Computed values

We ran ωB97M-V//ωB97X-D3(BJ) on the gas-phase dissociation MgCp2(OH2)⁺ → MgCp2⁺ + H2O (remark: not checked against measurements) and found that its D(0 K) is 0.97 eV.

We ran ωB97M-V//ωB97X-D3(BJ) on the gas-phase dissociation W(CO)5(SMe2)⁺ → W(CO)4(SMe2)⁺ + CO (remark: not checked against measurements; far from the other functionals) and found that its D(0 K) is 1.51 eV.

When the gas-phase dissociation HfCl(NMe2)⁺ → HfCl + NMe2⁺ (rearranged) is calculated with ωB97M-V//ωB97X-D3(BJ) (remark: not checked against measurements), the D(0 K) is 3.15 eV.

We ran ωB97M-V//ωB97X-D3(BJ) on the gas-phase dissociation Ge(NH2)(dmamp)⁺ → Ge(NH2) + dmamp⁺ (rearranged) (dmamp: 1-dimethylamino-2-methyl-2-propoxo) (remark: not checked against measurements) and found that its D(0 K) is 1.68 eV.

We ran ωB97M-V//ωB97X-D3(BJ) on the gas-phase dissociation Fe(iPr-amd)2⁺ → Fe(iPr-amd) + iPr-amd⁺ (rearranged) (iPr-amd: N,N'-diisopropylacetamidinato) (remark: not checked against measurements; a ground state's spin is unsure) and found that its D(0 K) is 3.84 eV.

We ran ωB97M-V//ωB97X-D3(BJ) on the gas-phase dissociation V(OH)(OEt)3⁻ → V(OEt)3 + OH⁻ (remark: not checked against measurements) and found that its D(0 K) is 3.66 eV.

When the gas-phase dissociation FeCpEt(CO)2⁺ → FeCpEt(CO)⁺ + CO is calculated with ωB97M-V//ωB97X-D3(BJ) (remark: not checked against measurements), the D(0 K) is 0.65 eV.